Calculated properties

Compound & Space group & Method & Result & observed \\
\hline
Sc2Pd5Au & Pbam & DFT (r2SCAN) & n(Sc 3d) per atom summed over filled states 1.7; occupied Sc 3d band centre relative to EF -2.72 eV; n(Pd 4d) per atom summed over filled states 9.3; occupied Pd 4d band centre relative to EF -2.84 eV; n(Au 5d) per atom summed over filled states 9.6; occupied Au 5d band centre relative to EF -4.78 eV & - \\
ordered Zr3In0.75Al0.25 & P4/mmm & DFT (r2SCAN) & elastic stiffness C11 148 GPa; elastic stiffness C12 76.8 GPa; elastic stiffness C13 76.9 GPa; elastic stiffness C33 147 GPa; elastic stiffness C44 75.8 GPa; elastic stiffness C66 76.7 GPa & - \\
AlVWO6 & P-31c & r2SCAN+U & average spin moment per V atom including induced moments 2 μB & - \\
Ti6AlGe3 & Cmcm & DFT (r2SCAN) & formation energy from the elements -0.60 eV per atom & - \\
Am3Bi & P63/mmc & r2SCAN+rVV10 & smallest americium–americium separation d_min 3.40 angstrom; minimum Am–Bi interatomic distance 3.45 angstrom & - \\
Y3CoGe2 & Pnma & DFT (r2SCAN) & formation energy from the elements -0.77 eV per atom & - \\
Ta2FeB2 & Cmmm & DFT (r2SCAN) & spectral reflectance R(λ) at 450 nm 48 %; spectral reflectance R(λ) at 550 nm 51 %; spectral reflectance R(λ) at 633 nm 53 %; spectral reflectance R(λ) at 650 nm 53 % & - \\
MgNbCoIr & F-43m & DFT (r2SCAN) & ε2^inter(0.5 eV) 43; ε2^inter(0.75 eV) 36; ε2^inter(1 eV) 25; ε2^inter(1.25 eV) 16; ε2^inter(1.5 eV) 20; ε2^inter(2 eV) 23 & - \\
Y2Ni2Ag & P4/mbm & DFT (r2SCAN) & smallest nickel–nickel separation d_min 2.38 angstrom; minimum Y–Ni interatomic distance 2.79 angstrom; minimum Ni–Ag interatomic distance 2.91 angstrom & - \\
Zr2As & P-62m & DFT (r2SCAN) & average Bader volume of Zr 17.5 Å3; average Bader volume of As 24.6 Å3 & - \\
Ba5AuP2O & Cmc21 & r2SCAN+rVV10 & minimum Ba–O interatomic distance 2.53 angstrom; minimum Au–P interatomic distance 3.09 angstrom; minimum Ba–P interatomic distance 3.15 angstrom & - \\
NaTe3 & P-3c1 & r2SCAN+rVV10 & distance to the convex hull 6 meV atom⁻¹; cohesive energy of the solid 2.63 eV per atom; ρ_calc 5.27 g/cm3; formation energy with SOC -0.462 eV per atom & formation enthalpy -50.3 kcal/mol (298 K) \\
RaCo2(PO4)2·H2O & C2 & r2SCAN+U & average Bader volume of Ra 28.4 Å3; average Bader volume of Co 10.0 Å3; average Bader volume of H 1.9 Å3; average Bader volume of P 2.8 Å3; average Bader volume of O 15.1 Å3 & - \\
C8H4FNO2 & P21/c & hybrid DFT (HSE06) & theoretical Eg 2.80 eV & - \\
CsTlZrF6 & P312 & DFT (r2SCAN) & Zr-site Vzz 3.06 ×10²¹ V/m²; EFG asymmetry parameter η at the Zr site 0.00; Zr quadrupolar coupling constant CQ (absolute value) 13.0 MHz; highest zero-field quadrupole resonance frequency of the Zr nuclei 3.91 MHz; F-site Vzz 2.01 ×10²¹ V/m²; EFG asymmetry parameter η at the F site 0.62 & - \\
Mn2Pd3In & Cmmm & DFT (r2SCAN) & n(In 5p) per atom summed over filled states 2.4; occupied In 5p band centre relative to EF -3.77 eV & - \\